MgSnAs2 [R3m] | vdW-DF-cx (remark: doubtful) | near-Fermi-level density of states (DOS, window half-width ≈ 0.2 eV): 0.085 states/eV per atom
WCo [P-6m2], (11-20) surface, 6.7 Å film | DFT (r2SCAN) | near-Fermi-level density of states (DOS, window half-width ≈ 0.2 eV): 0.843 states/eV per atom | spin polarization near E_F: 12.12 % | highest spin magnetic moment among all atomic sites: 1.730 μB
NiZnAl4 [I422], (100) surface, 6.0 Å film | DFT (PBEsol) | near-Fermi-level density of states (DOS, window half-width ≈ 0.2 eV): 0.415 states/eV per atom
(001) fcc metallic silver surface, 12.4 Å thick | DFT (PBE) | near-Fermi-level density of states (DOS, window half-width ≈ 0.2 eV): 0.274 states/eV per atom
(0001) ordered Hf0.25Zr0.75 surface [P63/mmc], 10.2 Å thick | WC | near-Fermi-level density of states (DOS, window half-width ≈ 0.2 eV): 1.456 states/eV per atom
ordered TiSi0.5Ge0.5 [Pmn21] | DFT (LDA) | near-Fermi-level density of states (DOS, window half-width ≈ 0.2 eV): 0.323 states/eV per atom
LaY [P3m1], (11-20) surface, 5.5 Å film | vdW-DF2 | near-Fermi-level density of states (DOS, window half-width ≈ 0.2 eV): 2.240 states/eV per atom
(001) FeB-type hafnium monosilicide surface, 15.6 Å thick | DFT (PBEsol) | near-Fermi-level density of states (DOS, window half-width ≈ 0.2 eV): 0.549 states/eV per atom
ordered Zr0.5Ti0.5Se2 [P2/m], free-standing 2D crystal, 4-layer | DFT (LDA) (remark: doubtful) | near-Fermi-level density of states (DOS, window half-width ≈ 0.2 eV): 0.213 states/eV per atom
LuAu2In [Fm-3m] | DFT (PBE) | near-Fermi-level density of states (DOS, window half-width ≈ 0.2 eV): 0.419 states/eV per atom | average electron speed at the Fermi level: 9.008 10⁵ m/s
(001) ullmannite nickel antimonide sulfide surface, 8.8 Å thick | DFT (r2SCAN) | near-Fermi-level density of states (DOS, window half-width ≈ 0.2 eV): 0.448 states/eV per atom
PtPdSi2 [P21/m], (001) surface, 12.1 Å film | DFT (r2SCAN) | near-Fermi-level density of states (DOS, window half-width ≈ 0.2 eV): 0.377 states/eV per atom